Ir₃Cu (space group C2/m), neutral Cu vacancy defect (VCu), 36-atom simulation cell by DFT-r2SCAN -> electronic DOS in a window of about ±0.4 eV centered on the Fermi energy 0.883 states/eV per atom
BaAu₂Ga₂ (space group P4/nmm), Al replacing Ga (AlGa) (4-fold site), 1-in-16 replacement by BEEF-vdW -> electronic DOS in a window of about ±0.4 eV centered on the Fermi energy 0.570 states/eV per atom
Ti₂W₄CN₅ (space group P3m1), neutral W vacancy defect (VW) (site 3 of 4), 48-atom simulation cell by HSE12s -> electronic DOS in a window of about ±0.4 eV centered on the Fermi energy 0.346 states/eV per atom
Ti4RhCo (space group P4/mmm), neutral Co-on-Ti antisite (next to 4 Co, 1 Rh and 9 Ti), 24-atom cell by PBEsol+SOC -> electronic DOS in a window of about ±0.4 eV centered on the Fermi energy 0.980 states/eV per atom, largest atomic spin magnetic moment 0.582 Bohr magnetons, largest orbital moment magnitude on any atom 0.027 Bohr magnetons
Y₂Sc₄Ge₃O₂ (space group I4/mmm) by HISS -> electronic DOS in a window of about ±0.4 eV centered on the Fermi energy 0.398 states/eV per atom
Sb₃Te₂Se₂ (space group C2/m) by DFT-r2SCAN -> electronic DOS in a window of about ±0.4 eV centered on the Fermi energy 0.368 states/eV per atom
Sr₃CaAl₈ (space group R3m), Ba replacing Sr (BaSr) (next to 12 Al, 3 Ca and 1 Sr), 1-in-12 replacement by r2SCAN+SOC -> electronic DOS in a window of about ±0.4 eV centered on the Fermi energy 0.503 states/eV per atom
GaAlAsSb (space group Pmm2), neutral Sb vacancy (next to 2 Al and 4 Ga), 24-atom cell by DFT-PBEsol -> electronic DOS in a window of about ±0.4 eV centered on the Fermi energy 0.415 states/eV per atom
Hf₅TaC₄N₂ (space group P3̄m1) by DFT-r2SCAN -> electronic DOS in a window of about ±0.4 eV centered on the Fermi energy 0.178 states/eV per atom
WAl₅ (space group P1̄), neutral Al vacancy defect (VAl) (next to 9 Al and 3 W), 36-atom simulation cell by v2-sregTM -> electronic DOS in a window of about ±0.4 eV centered on the Fermi energy 0.203 states/eV per atom
CaCu₄As₂ (space group P4₂/mnm) by MS0 -> electronic DOS in a window of about ±0.4 eV centered on the Fermi energy 0.227 states/eV per atom
Zr2AgSe4 (space group I41/amd), Sb substituting for Ag, 1 in 4 by DFT-PBEsol -> electronic DOS in a window of about ±0.4 eV centered on the Fermi energy 0.560 states/eV per atom